Calculated properties

ScAg2Zn [P4mm] by HSE → computed band gap 0.00 eV